DFT results

K2Rh2Se3S (Cm) by rVV10 (remark: doubtful: it includes the strain energy of another functional's geometry) -> ΔEf -0.7 eV atom⁻¹
Sc₂O₂ClBr (Pmm2), free-standing 2D crystal, 1-layer slab by r²SCAN+D3(BJ)-ATM -> ΔEf -3.2 eV atom⁻¹
Ta2Nb3Ru (Cmmm) by PBEsol -> ΔEf -0.2 eV atom⁻¹
ordered W₀.₄Mo₀.₆S₂ (Cm), free-standing 2D crystal, 1-layer slab by rVV10 -> ΔEf -0.9 eV atom⁻¹